HISS+SOC predicts that UAg2O4 (space group I4/mmm) has a lowest optical phonon at the zone centre (negative if imaginary) of 43.59 cm⁻¹. r2SCAN+rVV10 gives Sn6Au5Ni (space group R-3) a formation energy of -0.15 eV per atom. PBEsol+DMFT predicts that NiYAs (space group P63/mmc) has a largest lasting moment of a d shell in the paramagnet of 0.000 μB, a largest instantaneous moment of a d shell of 0.966 μB and a mass enhancement of the quasiparticles of 1.083. PET-OMat-S (machine-learned potential) gives SnMn2S4 (space group Cmmm) a volume of 20.2 Å³ per atom.